Computed values

According to r²SCAN+rVV10, the reaction O-[C3H9Si]* + HfCp(NMe2)3 → O-Hf(C5H5)(NMe2)2* + [C3H9Si]NMe2 (HfCp(NMe2)3 = (cyclopentadienyl)tris(dimethylamido)hafnium) at a full inhibitor layer of (dimethylamino)trimethylsilane (bound by SiMe3(NMe2) + H* → SiC3H9* + C2H7N; 2.8 per nm²) on a-SiO2 (4.1 OH/nm²) (surface cell area 1.45 nm²) (remark: an unconfirmed saddle; one patch of a glass that a learned potential made; the slab has a lower form) has a r‡(Si–N) for the reacting atoms of 2.30 Å, a r‡(Hf–O) for the reacting atoms of 3.73 Å, a r‡(Si–O) for the reacting atoms of 1.77 Å and a r‡(Hf–N) for the reacting atoms of 2.20 Å.